Within r²SCAN+rVV10, a C atom (in C6H6N; bonded to H and 2 C, and to Y of the surface; one of 2 alike) of the adsorbed product of the step OH* + aniline → NHPh* + H2O on bixbyite-phase Y$_{2}$O$_{3}$(111) after hydroxylation, with 3.1 OH/nm² in bridging positions (coverage 0.52 per nm²) (remark: the product may have lower forms) is found to have a C-H bond distance of 1.09 Å, a length of the shortest carbon–carbon bond of 1.38 Å, a longest C-C bond distance of 1.43 Å, a C(adsorbate)-Y(surface) bond distance of 2.87 Å and a height h above the top non-H atom of the adsorbate-free slab of 1.3 Å.

An O atom (bonded to 2 In and 3 Zn; to 1 In and 3 Zn without the defect; 1.83 Å from the defect) at interstitial H (charge -1; as a hydroxyl; nearest metals Zn at 2.2 Å, Zn at 2.3 Å, In at 2.5 Å, In at 2.6 Å and In at 2.7 Å) in a-InGaZnO$_{4}$ obtained at a quenching rate of 270 K ps⁻¹ was studied in r2SCAN meta-GGA (remark: not checked against measurements; a learned potential made the glass; metals trap two of the electrons, and in HSE06 such forms are almost never as stable as charge +1; includes a lasting rearrangement of the glass; without the cell's charged background, about 0.2 eV higher per unit of positive charge; with the core hole its sign may differ), where its ΔE$_{B}$(O 1s, initial state) with respect to the pristine-film O average equals -0.38 eV and its initial-state ΔBE(O 1s) vs. the same atom without the defect equals -0.09 eV.

A F interstitial ($\mathrm{F_{i}}$) in carbon in No. 227 (charge +1, no free-carrier scattering, 1e20 defects/cm³, 300 K, relaxation-time approximation) was studied in r²SCAN + T-matrix and Boltzmann transport (remark: this method missed its lab check on dopants that give free carriers; rough, as an atom is too loosely held to be harmonic), where its phonon frequency at 50% cumulative lattice thermal conductivity equals 7.4 THz and its MFP below which phonons contribute 50% of the lattice thermal conductivity equals 860 nm.

the dissociation step *Al(CH$_{2}$CHCH$_{2}$)I$_{2}$ → *AlI$_{2}$ + *CH$_{2}$CHCH$_{2}$ on the (110) facet of RhAl terminated by both Al and Rh was studied in rev-vdW-DF2 (remark: this method missed its lab check), where its reaction barrier measured from the adsorbed reactant equals 1.15 eV and its transition-state energy referenced to the vapour-phase reactant equals -2.36 eV.

The reaction N-H* + Hf(NO3)4 → N-Hf(NO3)3* + HNO3 at a full inhibitor layer of acetylacetone (enol) (bound by Hacac + NH2* → C5H7O2* + NH3; 3.4 per nm²) on amorphous Si$_{3}$N$_{4}$ surface with 4.3 NH$_{2}$ nm⁻² and 4.3 NH nm⁻² (1.16 nm² cell, gas at 10 Pa) was studied in transition-state theory on optB88-vdW//r²SCAN+rVV10 (remark: not checked against measurements; from a constrained structure, not a true saddle; its edge-sharing tetrahedra may be unusually reactive; one patch of a glass that a learned potential made; the final products' energy is unknown; the slab has a lower form; with estimated vibrations), where its log10 of the site-normalised net rate (s⁻¹) at 150 °C, parallel reactions not considered equals -49.5, its log10 of the site-normalised net rate (s⁻¹) at 250 °C, parallel reactions not considered equals -38.5 and its log10 of the site-normalised net rate (s⁻¹) at 350 °C, parallel reactions not considered equals -32.8.

The etch step (*Ge)(*Si)SiCl2 + Cl2(g) → (*Si)SiCl3 + *GeCl (Cl2 breaking the Si-Ge back bond; once the site has reacted with 1 Cl2; Ge in place of one of the site's Si neighbours) on Cl-terminated Si(100)-(2×1), one Cl per dimer atom (1.18 nm² cell) was studied in r²SCAN+rVV10 (remark: this method missed its lab check on barriers; a lower path may exist; includes the strain of a crowded layer), where its E$_{a}$ from the adsorbed state equals 0.51 eV, its energy of the transition state relative to the isolated reactants equals 0.35 eV, its reverse activation energy equals 2.81 eV and its maximum energy climb along the reaction path, from any state to a later one equals 0.51 eV.

Within G0W0@r²SCAN + r²SCAN relaxation energies, a Co interstitial ($\mathrm{Co_{i}}$) in t-zirconium dioxide (remark: a lower state may be missing; less sure for a partly filled d or f shell; an unsure finite-size correction; the host's gap may be too narrow; not converged with the cell's size; not checked against measurements) is found to have a transition level ε(5+/6+) measured from the VBM of 1.33 eV.

Within DFT (PBEsol), an isolated Mn adatom at a close-packed step edge of Cu(100) (remark: the same calculation in r2SCAN+rVV10 missed its lab check on barriers) is found to have a diffusion barrier for hops on the terrace above the step of 0.514 eV, a diffusion barrier for hopping along the lower step edge of 0.328 eV, an E$_{hop}$ for descent over the step (from the upper edge) of 0.846 eV, a saddle-point energy for hopping down the step relative to the terrace-diffusion saddle point of 0.446 eV, an interlayer diffusion barrier by the exchange (push-out) mechanism, from the upper step edge of 0.530 eV and an Ehrlich–Schwöbel barrier via atomic exchange (saddle-point energy at the step minus that on the terrace) of 0.131 eV.

the reaction Ru(cymene)(chd)* → Ru(cyclo[CH2CHCHCHCHCH])(cymene)* + H* on Ru(0001) precovered with 5.0 H per nm² (1.59 nm² cell, chd: 1,3-cyclohexadiene, cymene: p-cymene) was studied in optB88-vdW//rev-vdW-DF2 (remark: the same calculation in rev-vdW-DF2 missed its lab check on clean surfaces' barriers; the search may have missed a lower arrangement of the layer; any barrier to entering the layer is left out), where its transition-state energy referenced to the vapour-phase reactant equals -0.91 eV.

The band of the symmetric Si-O stretch of O bonded to C and Si (mixed with the motion of the slab's own bonds; the lower in wavenumber of 2 such; one mode per cell) at the reacting site after the step O-H* + SiPh(OMe)3 → O-SiPh(OMe)2* + MeOH on α-cristobalite SiO2(101) with 4.9 single silanols per nm² (1.6 nm² cell) was studied in rev-vdW-DF2 (remark: not checked against measurements; the product may have lower forms; less sure, as it couples to atoms that were held), where its surface-normal component of the infrared intensity per cell equals 0.1 km/mol.

Within ωB97M-V//ωB97X-D3(BJ), gaseous Si(tBu)Cl2 (name: (tert-butyl)dichlorosilicon) is found to have a Si 3p component of the MO emptied upon vertical ionization of 45 %, a Cl 3p component of the MO emptied upon vertical ionization of 20 %, a Si 3s component of the MO emptied upon vertical ionization of 15 %, a C 2p component of the MO emptied upon vertical ionization of 12 %, a contribution from outside the free atoms' occupied shells to the orbital emptied by vertical ionisation of 4 % and a root-mean-square (RMS) radius of the orbital from which the electron is removed in vertical ionization of 1.9 Å.

Within harmonic transition-state theory on r²SCAN+rVV10//rev-vdW-DF2, the surface dissociation step Si$_{2}$H$_{6}$* + * → SiH$_{3}$SiH$_{2}$* + H* on Ni/Si-terminated NiSi(111) (remark: the same calculation in rev-vdW-DF2 missed its lab check on barriers; no saddle was found on the path) is found to have a log10 of the reverse rate coefficient in s⁻¹ per surface site at 300 °C, for unit coverages of the reacting species of 0.6 and a base-10 logarithm of the reactive sticking coefficient at 300 °C of 0.0.

the process e⁻ + TiF$_{4}$(NH$_{3}$) → TiF$_{4}$⁻ + NH$_{3}$ (DEA, gas phase) was studied in r²SCAN-D4//ωB97X-D3(BJ) (remark: not checked against measurements), where its E$_{th}$ (thermochemical, 0 K) equals -0.39 eV.

Within r2SCAN meta-GGA, SnO$_{2}$ (P42/mnm) doped on the Sn site at an atomic ratio Mo/(Mo + Sn) = 3.12% (8.6×10²⁰ cm⁻³) (periodic array of neutral dopants, at the undoped r2SCAN lattice, no spin-orbit coupling) (remark: not checked against measurements; dopant states pin the Fermi level, so the carrier count is an estimate) is found to have a mean energy of the lowest majority-spin Mo d level in the conduction band (above the valence band edge) of 2.16 eV, a bottom of the lowest majority-spin Mo d level in the conduction band (above the valence band edge) of 2.15 eV, a top of the lowest majority-spin Mo d level in the conduction band (above the valence band edge) of 2.18 eV, a filling fraction of the lowest majority-spin Mo d level resonant with the conduction band of 92 % and a share on Mo of the lowest majority-spin Mo d level in the conduction band of 71 %.

Within r2SCAN meta-GGA, an In atom (bonded to 6 O; 3.57 Å from the defect) at an O vacancy holding one H (charge +1; as H on metal; the missing O was bonded to 2 In and 1 Zn; nearest metals Zn at 1.8 Å, In at 2.0 Å, In at 2.3 Å, In at 3.3 Å and Zn at 3.5 Å) in a-InGaZnO (In:Ga:Zn = 2:1:3) (remark: not checked against measurements; a learned potential made the glass; without the cell's charged background, about 0.2 eV higher per unit of positive charge; with the core hole its sign may differ) is found to have a ΔE$_{B}$(In 1s, initial state) with respect to the pristine-film In average of 0.12 eV and an initial-state ΔBE(In 1s) vs. the same atom without the defect of 0.02 eV.

Within r2SCAN meta-GGA, an H at an O vacancy site in amorphous In Zn oxide with In and Zn in the atomic ratio 1:2 (remark: a learned potential made the glass; not checked against measurements; the RPA puts such levels lower in energy; some of its traps are shallow in r2SCAN, and may ionise in a larger cell) is found to have a transition energy E(+1/-1), standard deviation over sites of 0.25 eV and a σ[ε(+1/-1)] over sites, any downhill hops included for each charge state of 0.22 eV.